## beta-silicon nitride in P6_3/m, C_i, q = -1, S = 1/2, approximate Cs symmetry
DD-PBE0 on HSE06 geometries results
net spin on all the C atoms: 0.03 electrons
net spin on all the N atoms: 0.91 electrons
net spin on all the Si atoms: 0.06 electrons

## 4H-silicon carbide, Ge_Si–H_i, 4H host, nearly Cs-symmetric S = 1/2 center at the silicon k site, net charge 0
PBEsol on HSE06 geometries results
remark: this charge is never the stable one
net spin on all the C atoms: 0.38 electrons
net spin on all the Ge atoms: 0.00 electrons
net spin on all the H atoms: 0.42 electrons
net spin on all the Si atoms: 0.20 electrons

## α-quartz silica in P3_221, C_O–Sn_Si, defect charge +1, electron spin 1/2, point symmetry ~C1
PBEsol on HSE06 geometries results
remark: this charge is never the stable one
net spin on all the C atoms: 0.66 electrons
net spin on all the O atoms: 0.24 electrons
net spin on all the Si atoms: 0.06 electrons
net spin on all the Sn atoms: 0.03 electrons